Compound; System; Theory; Remark; Result
elementary step CH3CO* → CH3C* + O* on CH3C-precovered Rh(111) (6.0 CH3C/nm²); simulation cell of 1.01 nm² in the surface plane; harmonic transition-state theory on optB88-vdW//rev-vdW-DF2; the same calculation in rev-vdW-DF2 missed its lab check on clean surfaces' barriers; "log10 of the forward rate coefficient in s⁻¹ at 200 °C -5.8; log10 of the forward rate coefficient in s⁻¹ at 300 °C -2.6; log10 of the forward rate coefficient in s⁻¹ at 400 °C -0.4; base-10 logarithm of the per-site reverse rate constant in s⁻¹ at 300 °C and unit coverages -1.4"
reaction AlF* → Al* + F* on the Al/Ir-terminated IrAl(110) surface; -; harmonic transition-state theory on RPBE//rev-vdW-DF2; -; "log10 of the forward rate coefficient in s⁻¹ at 200 °C -9.5; log10 of the forward rate coefficient in s⁻¹ at 300 °C -5.7; log10 of the forward rate coefficient in s⁻¹ at 400 °C -3.0; base-10 logarithm of the per-site reverse rate constant in s⁻¹ at 300 °C and unit coverages 9.5; log10 of the reaction probability per gas-surface collision at 300 °C 0.0"
the reaction SiClN(C(CH3)(NCH(CH3)2))(CH(CH3)2)* → iPr-amd* + SiCl* on Co/Si-terminated CoSi2(110); iPr-amd: N,N'-diisopropylacetamidinate; harmonic transition-state theory on RPBE//rev-vdW-DF2; no saddle, as the path falls straight to the products; "log10 of the forward rate coefficient in s⁻¹ at 200 °C 9.6; log10 of the forward rate coefficient in s⁻¹ at 300 °C 10.1; log10 of the forward rate coefficient in s⁻¹ at 400 °C 10.5; base-10 logarithm of the per-site reverse rate constant in s⁻¹ at 300 °C and unit coverages 0.4"
reaction AlH(CH3)2F* + RuF4* → Ru(CH3)F4* + AlH(CH3)F* on the Al-terminated RuAl(100) surface; -; harmonic transition-state theory on r2SCAN+rVV10//rev-vdW-DF2; "the same calculation in rev-vdW-DF2 missed its lab check on barriers; the barrier may be too low, as DFT didn't follow the whole path"; "log10 of the forward rate coefficient in s⁻¹ per surface site at 200 °C, for unit coverages of the reactants -4.1; log10 of the forward rate coefficient in s⁻¹ per surface site at 300 °C, for unit coverages of the reactants -1.1; log10 of the forward rate coefficient in s⁻¹ per surface site at 400 °C, for unit coverages of the reactants 0.9; base-10 logarithm of the per-site reverse rate constant in s⁻¹ at 300 °C and unit coverages 1.8"
loss of one N atom from adsorbed CCN to the Ni/Si-terminated NiSi(111) surface, leaving C2* and N*; -; harmonic transition-state theory on RPBE//rev-vdW-DF2; -; "log10 of the forward rate coefficient in s⁻¹ at 200 °C -3.6; log10 of the forward rate coefficient in s⁻¹ at 300 °C -0.6; log10 of the forward rate coefficient in s⁻¹ at 400 °C 1.6; base-10 logarithm of the per-site reverse rate constant in s⁻¹ at 300 °C and unit coverages 1.1"
the reaction Al(CH3)3I* → Al(CH3)3* + I* on Al/Sc-terminated Al3Sc(111); -; harmonic transition-state theory on optB88-vdW//rev-vdW-DF2; "the same calculation in rev-vdW-DF2 missed its lab check on barriers; an adsorbate has partly split"; "log10 of the forward rate coefficient in s⁻¹ at 200 °C 11.0; log10 of the forward rate coefficient in s⁻¹ at 300 °C 11.2; log10 of the forward rate coefficient in s⁻¹ at 400 °C 11.3"
loss of one H atom from adsorbed SiHBr3 to the surface, forming SiBr3* and H*, on Si-terminated MoSi2(112) in the tetragonal phase; -; harmonic transition-state theory on r2SCAN+rVV10//rev-vdW-DF2; the same calculation in rev-vdW-DF2 missed its lab check on barriers; "log10 of the forward rate coefficient in s⁻¹ at 200 °C 8.0; log10 of the forward rate coefficient in s⁻¹ at 300 °C 8.8; log10 of the forward rate coefficient in s⁻¹ at 400 °C 9.4; base-10 logarithm of the per-site reverse rate constant in s⁻¹ at 300 °C and unit coverages -3.8; log10 of the reaction probability per gas-surface collision at 300 °C -3.8"
reaction iPr-amd* → CH3CH(CH3)NCCH3* + CH3CH(CH3)N* on Al-terminated θ-CuAl2(001); iPr-amd: N,N'-diisopropylacetamidinate; harmonic transition-state theory on optB88-vdW//rev-vdW-DF2; the same calculation in rev-vdW-DF2 missed its lab check on barriers; "log10 of the forward rate coefficient in s⁻¹ at 200 °C 9.9; log10 of the forward rate coefficient in s⁻¹ at 300 °C 10.3; log10 of the forward rate coefficient in s⁻¹ at 400 °C 10.6; base-10 logarithm of the per-site reverse rate constant in s⁻¹ at 300 °C and unit coverages -0.3"
decomposition of adsorbed Mo(CH3)Cl2 to adsorbed MoCl2 and adsorbed CH3 on the Mo(110) surface; -; harmonic transition-state theory on optB88-vdW//rev-vdW-DF2; the same calculation in rev-vdW-DF2 missed its lab check on barriers; "log10 of the forward rate coefficient in s⁻¹ at 200 °C 12.4; log10 of the forward rate coefficient in s⁻¹ at 300 °C 12.4; log10 of the forward rate coefficient in s⁻¹ at 400 °C 12.5; base-10 logarithm of the per-site reverse rate constant in s⁻¹ at 300 °C and unit coverages 5.5"
surface decomposition of SiF2N(CH3)2* to SiFN(CH3)2* + F* on the Si termination of Mo3Si(110); -; harmonic transition-state theory on rev-vdW-DF2; this method missed its lab check on barriers; "log10 of the forward rate coefficient in s⁻¹ at 200 °C 5.0; log10 of the forward rate coefficient in s⁻¹ at 300 °C 6.4; log10 of the forward rate coefficient in s⁻¹ at 400 °C 7.3; base-10 logarithm of the per-site reverse rate constant in s⁻¹ at 300 °C and unit coverages 9.8"
Si(CH3)3(OC(CF3)(CHC(CF3)(O)))* dissociation to CH3* + Si(CH3)2(OC(CF3)(CHC(CF3)(O)))* on the (0001) facet of ruthenium; -; harmonic transition-state theory on RPBE//rev-vdW-DF2; the reactant is unbound in this method, so this means little; "log10 of the forward rate coefficient in s⁻¹ at 200 °C 1.1; log10 of the forward rate coefficient in s⁻¹ at 300 °C 3.0; log10 of the forward rate coefficient in s⁻¹ at 400 °C 4.4"
surface decomposition of CNH2* to CNH* + H* on the Al termination of Al3Ti(110); -; harmonic transition-state theory on RPBE//rev-vdW-DF2; -; "log10 of the forward rate coefficient in s⁻¹ at 200 °C 2.9; log10 of the forward rate coefficient in s⁻¹ at 300 °C 4.7; log10 of the forward rate coefficient in s⁻¹ at 400 °C 6.0; base-10 logarithm of the per-site reverse rate constant in s⁻¹ at 300 °C and unit coverages 5.1"
CH3CH(CH3)NCHCHNC(CH2)CH3* ⟶ CH3CH(CH3)NCHCNC(CH2)CH3* + H* at the Ni-terminated (100) facet of δ-phase Ni2Si (lattice constants b < a < c); -; harmonic transition-state theory on r2SCAN+rVV10//rev-vdW-DF2; the same calculation in rev-vdW-DF2 missed its lab check on barriers; "log10 of the forward rate coefficient in s⁻¹ at 200 °C 5.3; log10 of the forward rate coefficient in s⁻¹ at 300 °C 7.0; log10 of the forward rate coefficient in s⁻¹ at 400 °C 8.2; base-10 logarithm of the per-site reverse rate constant in s⁻¹ at 300 °C and unit coverages 7.5; log10 of the reaction probability per gas-surface collision at 300 °C 0.0"
surface reaction SiF3(ads) → SiF2(ads) + F(ads) on C49-TiSi2(021) with Si termination (lattice parameters a < c < b); -; harmonic transition-state theory on r2SCAN+rVV10//rev-vdW-DF2; the same calculation in rev-vdW-DF2 missed its lab check on barriers; "log10 of the forward rate coefficient in s⁻¹ at 200 °C 3.2; log10 of the forward rate coefficient in s⁻¹ at 300 °C 4.8; log10 of the forward rate coefficient in s⁻¹ at 400 °C 5.9; base-10 logarithm of the per-site reverse rate constant in s⁻¹ at 300 °C and unit coverages 5.9"
dissociation step *CCCCC → *CCC + *C2 on the (110) facet of NiAl terminated by both Al and Ni; -; harmonic transition-state theory on rev-vdW-DF2; this method missed its lab check on barriers; "log10 of the forward rate coefficient in s⁻¹ at 200 °C -1.6; log10 of the forward rate coefficient in s⁻¹ at 300 °C 0.8; log10 of the forward rate coefficient in s⁻¹ at 400 °C 2.5; base-10 logarithm of the per-site reverse rate constant in s⁻¹ at 300 °C and unit coverages 3.4"
CH2OH* dissociation to HCHO* + H* over the Ru/Si-terminated CsCl-type RuSi(110) slab; -; harmonic transition-state theory on optB88-vdW//rev-vdW-DF2; the same calculation in rev-vdW-DF2 missed its lab check on barriers; "log10 of the forward rate coefficient in s⁻¹ at 200 °C 7.6; log10 of the forward rate coefficient in s⁻¹ at 300 °C 8.4; log10 of the forward rate coefficient in s⁻¹ at 400 °C 9.1; base-10 logarithm of the per-site reverse rate constant in s⁻¹ at 300 °C and unit coverages 4.7"
elementary step Si3H8* → SiH3SiH2SiH2* + H* on the Si-terminated (011) surface of MnP-type RhSi (axes b < a < c); -; harmonic transition-state theory on RPBE//rev-vdW-DF2; "it probably has a faster way to split; no saddle, as the path falls straight to the products; the reactant is unbound in this method, so this means little"; "log10 of the forward rate coefficient in s⁻¹ at 200 °C 12.2; log10 of the forward rate coefficient in s⁻¹ at 300 °C 12.4; log10 of the forward rate coefficient in s⁻¹ at 400 °C 12.5"
surface step NH3* + Br* ⟶ NH2* + HBr* on NbSi2(10-12) terminated by Si; -; harmonic transition-state theory on RPBE//rev-vdW-DF2; -; "log10 of the forward rate coefficient in s⁻¹ per surface site at 200 °C, for unit coverages of the reactants -0.4; log10 of the forward rate coefficient in s⁻¹ per surface site at 300 °C, for unit coverages of the reactants 1.9; log10 of the forward rate coefficient in s⁻¹ per surface site at 400 °C, for unit coverages of the reactants 3.5; base-10 logarithm of the per-site reverse rate constant in s⁻¹ at 300 °C and unit coverages 7.6"
reaction TaCp(CO)* → Ta(CO)* + (Cp)* on Si-terminated TaSi2(10-12); -; harmonic transition-state theory on rev-vdW-DF2; "this method missed its lab check on barriers; the surface itself rearranges; the barrier may be too low, as DFT didn't follow the whole path; a much lower path may exist; DFT didn't follow the whole path"; "log10 of the forward rate coefficient in s⁻¹ at 200 °C -23.4; log10 of the forward rate coefficient in s⁻¹ at 300 °C -16.9; log10 of the forward rate coefficient in s⁻¹ at 400 °C -12.4; base-10 logarithm of the per-site reverse rate constant in s⁻¹ at 300 °C and unit coverages -4.7"
H loss from SiH2N(C(CH3)(NCH3))(CH3)* to give SiHN(C(CH3)(NCH3))(CH3)* + H* on the Ni(111) facet; -; harmonic transition-state theory on r2SCAN+rVV10//rev-vdW-DF2; the same calculation in rev-vdW-DF2 missed its lab check on barriers; "log10 of the forward rate coefficient in s⁻¹ at 200 °C 12.1; log10 of the forward rate coefficient in s⁻¹ at 300 °C 12.2; log10 of the forward rate coefficient in s⁻¹ at 400 °C 12.2; base-10 logarithm of the per-site reverse rate constant in s⁻¹ at 300 °C and unit coverages 10.1"
surface reaction CH2NH(a) → CH2(a) + NH(a) over Si-terminated PtSi(011) (axes b < a < c); -; harmonic transition-state theory on r2SCAN+rVV10//rev-vdW-DF2; the same calculation in rev-vdW-DF2 missed its lab check on barriers; "log10 of the forward rate coefficient in s⁻¹ at 200 °C -2.7; log10 of the forward rate coefficient in s⁻¹ at 300 °C 0.3; log10 of the forward rate coefficient in s⁻¹ at 400 °C 2.4; log10 of the reaction probability per gas-surface collision at 300 °C 0.0"
CH2CH(a) → C2H2(a) + H(a) on the Ir(211) facet; -; harmonic transition-state theory on optB88-vdW//rev-vdW-DF2; the same calculation in rev-vdW-DF2 missed its lab check on barriers; "log10 of the forward rate coefficient in s⁻¹ at 200 °C 6.3; log10 of the forward rate coefficient in s⁻¹ at 300 °C 7.4; log10 of the forward rate coefficient in s⁻¹ at 400 °C 8.2; base-10 logarithm of the per-site reverse rate constant in s⁻¹ at 300 °C and unit coverages 4.4"
surface reaction SiBrN(CH3)2_ads → N(CH3)2_ads + SiBr_ads on tetragonal WSi2(112), Si termination; -; harmonic transition-state theory on rev-vdW-DF2; this method missed its lab check on barriers; "log10 of the forward rate coefficient in s⁻¹ at 200 °C 12.3; log10 of the forward rate coefficient in s⁻¹ at 300 °C 12.5; log10 of the forward rate coefficient in s⁻¹ at 400 °C 12.6; base-10 logarithm of the per-site reverse rate constant in s⁻¹ at 300 °C and unit coverages 10.7"
CH3O* dissociation into HCHO* + H* on ScSi(010) (Sc/Si termination, c < a < b setting); -; harmonic transition-state theory on optB88-vdW//rev-vdW-DF2; the same calculation in rev-vdW-DF2 missed its lab check on barriers; "log10 of the forward rate coefficient in s⁻¹ at 200 °C 0.6; log10 of the forward rate coefficient in s⁻¹ at 300 °C 2.6; log10 of the forward rate coefficient in s⁻¹ at 400 °C 4.0; base-10 logarithm of the per-site reverse rate constant in s⁻¹ at 300 °C and unit coverages 6.1"
TaN(10-11) surface reaction (CH3)2NNH2* → CH3N(CH3)NH* + H* (ε phase, N-terminated slab); -; harmonic transition-state theory on RPBE//rev-vdW-DF2; -; "log10 of the forward rate coefficient in s⁻¹ at 200 °C 9.7; log10 of the forward rate coefficient in s⁻¹ at 300 °C 10.2; log10 of the forward rate coefficient in s⁻¹ at 400 °C 10.6; base-10 logarithm of the per-site reverse rate constant in s⁻¹ at 300 °C and unit coverages -0.4; log10 of the reaction probability per gas-surface collision at 300 °C -0.7"
loss of one H atom from adsorbed CH3CCHCCH2 to the Al/Rh-terminated RhAl(110) surface, leaving CH2CCHCCH2* and H*; -; harmonic transition-state theory on r2SCAN+rVV10//rev-vdW-DF2; the same calculation in rev-vdW-DF2 missed its lab check on barriers; "log10 of the forward rate coefficient in s⁻¹ at 200 °C 9.4; log10 of the forward rate coefficient in s⁻¹ at 300 °C 10.0; log10 of the forward rate coefficient in s⁻¹ at 400 °C 10.5; base-10 logarithm of the per-site reverse rate constant in s⁻¹ at 300 °C and unit coverages 8.4"
HF* → F* + H* on Al-terminated Al3Ta(110); -; harmonic transition-state theory on optB88-vdW//rev-vdW-DF2; the same calculation in rev-vdW-DF2 missed its lab check on barriers; "log10 of the forward rate coefficient in s⁻¹ at 200 °C 11.4; log10 of the forward rate coefficient in s⁻¹ at 300 °C 11.4; log10 of the forward rate coefficient in s⁻¹ at 400 °C 11.4; base-10 logarithm of the per-site reverse rate constant in s⁻¹ at 300 °C and unit coverages -0.1; log10 of the reaction probability per gas-surface collision at 300 °C -0.2"
surface decomposition of SiBrCl3* to SiCl3* + Br* on the Si termination of Mo5Si3(110); -; harmonic transition-state theory on RPBE//rev-vdW-DF2; "DFT didn't follow the whole path; the reactant is unbound in this method, so this means little"; "log10 of the forward rate coefficient in s⁻¹ at 200 °C 4.6; log10 of the forward rate coefficient in s⁻¹ at 300 °C 6.0; log10 of the forward rate coefficient in s⁻¹ at 400 °C 7.0"
C2H5(a) → C2H4(a) + H(a) on the W(110) facet; -; harmonic transition-state theory on RPBE//rev-vdW-DF2; -; "log10 of the forward rate coefficient in s⁻¹ at 200 °C 10.7; log10 of the forward rate coefficient in s⁻¹ at 300 °C 11.1; log10 of the forward rate coefficient in s⁻¹ at 400 °C 11.4; base-10 logarithm of the per-site reverse rate constant in s⁻¹ at 300 °C and unit coverages 5.3"
the reaction IrF6* + SiCl3* → IrF5* + SiCl3F* on Si-terminated IrSi(011) (axes b < a < c); -; harmonic transition-state theory on rev-vdW-DF2; "this method missed its lab check on barriers; only an estimate, as no saddle converged; further bonds break past the saddle"; "log10 of the forward rate coefficient in s⁻¹ per surface site at 200 °C, for unit coverages of the reactants 9.6; log10 of the forward rate coefficient in s⁻¹ per surface site at 300 °C, for unit coverages of the reactants 10.0; log10 of the forward rate coefficient in s⁻¹ per surface site at 400 °C, for unit coverages of the reactants 10.3; base-10 logarithm of the per-site reverse rate constant in s⁻¹ at 300 °C and unit coverages -0.5"
loss of one F atom from adsorbed SiClF3 to the Co/Si-terminated CoSi(100) surface, leaving SiClF2* and F*; -; harmonic transition-state theory on r2SCAN+rVV10//rev-vdW-DF2; "the same calculation in rev-vdW-DF2 missed its lab check on barriers; only an estimate, as no saddle converged; the slab's lower magnetic state isn't used"; "log10 of the forward rate coefficient in s⁻¹ at 200 °C 4.6; log10 of the forward rate coefficient in s⁻¹ at 300 °C 5.9; log10 of the forward rate coefficient in s⁻¹ at 400 °C 6.8; base-10 logarithm of the per-site reverse rate constant in s⁻¹ at 300 °C and unit coverages 0.5; log10 of the reaction probability per gas-surface collision at 300 °C -5.7"